Computed values

Compound, Space group, Functional, Result
Nb2Se, No. 129, r2SCAN+rVV10, density 7.71 g/cm³; energy above competing phases 7 meV/atom; cohesive energy 6.04 eV/atom; states at Fermi level 0.61 per eV per atom
KFe5CrS7, No. 8, r2SCAN meta-GGA, density 3.64 g/cm³; energy above competing phases 79 meV/atom; cohesive energy 4.15 eV/atom
BaPb6Ti7O21, No. 99, r2SCAN+rVV10, density 7.75 g/cm³; energy above competing phases 6 meV/atom; cohesive energy 6.01 eV/atom
Ba8PdTe5O24, C2/m, r2SCAN meta-GGA, density 6.39 g/cm³; energy above competing phases 36 meV/atom; cohesive energy 4.70 eV/atom; states at Fermi level 0.01 per eV per atom
ZrRu2S4, No. 227, GGA-PBE, density 5.28 g/cm³; cohesive energy 5.12 eV/atom
RbYTe5, No. 100, r2SCAN+rVV10, density 5.56 g/cm³; energy above competing phases 136 meV/atom; cohesive energy 3.34 eV/atom
Mn5Co8Al3, No. 166, r2SCAN meta-GGA, density 7.37 g/cm³; cohesive energy 4.34 eV/atom; states at Fermi level 0.37 per eV per atom
YZrGe, I4/mmm, r2SCAN meta-GGA, density 6.09 g/cm³; cohesive energy 5.35 eV/atom; states at Fermi level 0.868 per eV per atom